Computed values

Ni3Pd3FeMn2 in No. 155 by PBEsol (remark: not the ground state) => magnetic moment per atom 1.38 Bohr magnetons per atom
Bi2Mn2Ca in No. 11 by r2SCAN+rVV10 (remark: not the ground state; doubtful: it includes the strain energy of another functional's geometry) => enthalpy of formation -0.36 eV per atom
PdRhLaP2 in No. 129 by PET-OMAD-S (machine-learned potential) => B_0 142 GPa
Sr2Ni3Pd3Sn in P1 by r2SCAN => enthalpy of formation -0.28 eV per atom